First-principles data

Calculations on Br₂Cl₂Zr in P2/c with PET-MAD-S 1.6+D3(BJ) (machine-learned potential) yield a bulk modulus of 13 GPa.